Within r²SCAN+rVV10, bis(ethylcyclopentadienyl)ruthenium adsorbed on a full inhibitor layer of (dimethylamino)trimethylsilane (bound by SiMe3(NMe2) → SiC5H14N* + ½ H2; 2.0 per nm²), less one molecule per cell, on clean Mo(110) (1.54 nm² cell) is found to have a shortest C–Mo distance between the molecule and the surface (C in the molecule, Mo in the surface) of 2.33 Å, a shortest Ru–Mo distance between the molecule and the surface (Ru in the molecule, Mo in the surface) of 2.35 Å, a vertical distance of the precursor's Ru above the undisturbed layer's highest heavy atom of -2.9 Å and a Bader charge of the adsorbate of -1.54 e. Within ωB97M-V/SMD//B3LYP-D4 with no outer waters, the aqueous species SnF2(OH)4²⁻ (octahedral, singlet) is found to have a q_IAO(Sn) of 1.97 e, an average intrinsic atomic orbital (IAO) charge per F ligand of -0.72 e, an average intrinsic atomic orbital (IAO) charge per OH ligand of -0.63 e and an intrinsic atomic orbital (IAO) charge of the most positive hydrogen of 0.377 e. Within PBEsol on r²SCAN+rVV10 geometries, Ca-for-Al substitution at the (11-20) 180° domain wall of wurtzite-structure AlN (the armchair inversion boundary, charge -1, one defect per 107 Å² of wall, wall moving held flat) (remark: not checked against measurements) is found to have an intrinsic domain-wall motion barrier (no defect) for the same wall area of 1.873 eV. Within PBEsol ΔSCF on r²SCAN+rVV10 geometries, an F atom (bonded to N of the surface) of reacted F2 (split into FH2N (with NH2 from the slab, with no bond to the surface) and F (on Si)) on β-Si3N4(0001) (6.0 NH2/nm², 6.0 NH/nm²) (coverage 0.67 per nm²) (remark: not checked against measurements; other products may be lower; less sure, as electrons probably drifted into a level that the hole pulls down) is found to have a ΔBE(F 1s) vs. F bonded to F in F2(g) of -6.40 eV. Within transition-state theory on r²SCAN+rVV10, the reaction [C4H10O2Si]H* + MoCl5 → [C4H10O2Si]MoCl4* + HCl at a full inhibitor layer of butyltrihydroxysilane (bound by Si(nBu)(OH)3 + H* → SiC4H11O2* + H2O; 2.8 per nm²) on OH-terminated amorphous SiO2 (4.1 OH nm⁻²) (1.45 nm² cell, gas at 10 Pa) (remark: not checked against measurements; an unconfirmed saddle; one patch of a glass that a learned potential made; the separated products may be too high; the slab has a lower form; with estimated vibrations) is found to have a log10 of the net rate per site in s⁻¹ at 250 °C, for this reaction in the absence of competing ones of 0.9, a log10 of the net rate per site in s⁻¹ at 400 °C, for this reaction in the absence of competing ones of 0.6 and a log10 of the net rate per site in s⁻¹ at 550 °C, for this reaction in the absence of competing ones of 0.4. initially bare amorphous InGaZnO4, after adsorbing 6.0 HF per nm² (1.16 nm² cell) was studied in r²SCAN+rVV10 (remark: a rebuilt layer, which a real surface needn't reach; one patch of a glass that a learned potential made), where its mean net atomic charge (Bader) before modification, surface Zn that gains 1 added F neighbours equals 1.28 e, its mean net atomic charge (Bader) after modification, surface Zn with 1 added F neighbours equals 1.38 e, its average initial length of the Zn–O back bonds left unbroken by the modification, for surface Zn atoms that bond to 1 added F equals 1.988 Å and its final mean length of surviving Zn–O back bonds at surface Zn coordinated by 1 added F equals 2.018 Å. gaseous Ni(CO)2(OH2)⁺ (doublet, cation of: aquadicarbonylnickel) was studied in ωB97X-D3(BJ), where its shortest Ni–C bond length (central atom to ligand) equals 1.920 Å, its maximum Ni–C distance (central atom to ligand) equals 1.933 Å, its distance from central Ni to ligand O equals 1.991 Å, its bond angle ∠(C–Ni–C) equals 102 deg, its smallest angle between Ni–C and Ni–O bonds at the same Ni atom equals 117 deg and its largest angle subtended at Ni by C and O equals 141 deg. Within CCSD(T)//ωB97X-D3(BJ), the gas-phase dissociative electron attachment e⁻ + GaMe2(SH) → GaMe2 + SH⁻ (remark: not checked against measurements) is found to have a thermodynamic threshold (T = 0 K) of 1.60 eV.